Calculated properties

| compound | symmetry | method | net magnetization [μ_B/atom] |
|---|---|---|---|
| scandium aluminate | R-3, No. 148 | r²SCAN | 0.00 |
| rhenium dioxide | P4/mmm, No. 123 | r²SCAN | 0.00 |
| fluorite-type manganese(II) fluoride | - | r²SCAN | 0.00 |
| VCdAgO4 | P1, No. 1 | r²SCAN | 0.00 |